| compound | system | theory | energy relative to the unstrained cell [meV/atom] | mean in-plane stress, positive in tension [N/m] |
|---|---|---|---|---|
| HfSe2 | sheet, +2% biaxial strain in its plane | DFT (PBE) | 8.521 | 1.558 |